We ran OFR2 on orthorhombic AlB4N5 (space group Imm2) (at a pressure of 3 GPa) and found that its atomic volume is 6.7 Å³/atom.

When monoclinic Pb4SO3 (space group Pm) is calculated with r2SCAN+rVV10, the atomic volume is 22.1 Å³/atom.

When hexagonal TaAuCu (space group P-6m2) is calculated with SG4, the atomic volume is 15.1 Å³/atom.

We ran PBEsol+D3(BJ) on monoclinic Zn3AsCl2I (space group Pm) and found that its atomic volume is 25.5 Å³/atom.